{"formula": "α-Al2O3", "sg": "R-3c", "case": "Ni on Al's site, charge 0, spin 1/2, about C1 symmetry, nucleus: O with 3 Al at 1.84 to 1.96 Å and 1 Ni at 2.01 Å, 2.01 Å from the atom with the most spin", "xc": "r2SCAN on HSE06 geometries", "¹⁷O NQCC [MHz]": 2.58, "net spin within the atom's Voronoi cell [electrons]": 0.071}
{"formula": "monoclinic ZrO2", "sg": "P21/c", "case": "Ga on Zr's site next to interstitial F, charge -1, spin 1/2, about C1 symmetry, nucleus: O with 3 Zr at 2.05 to 2.11 Å, 4.59 Å from the atom with the most spin", "xc": "r2SCAN on HSE06 geometries", "remark": "this charge is never the stable one", "¹⁷O NQCC [MHz]": -0.65, "net spin within the atom's Voronoi cell [electrons]": 0.022}